In at the Σ7 (21-30)[0001] symmetric tilt grain boundary in hcp Ru, one solute atom per 0.61 nm² by r2SCAN meta-GGA (remark: not checked against measurements; the host has moments that may be an artifact) → E$_{seg}$^FS (substitutional site in bulk Ru → most stable site on either fracture surface, negative = bound) -2.85 eV